Calculated properties

Calculations on CaAl2SiP (P3m1) with DFT-r2SCAN yield a net moment of 0.0 μB per atom.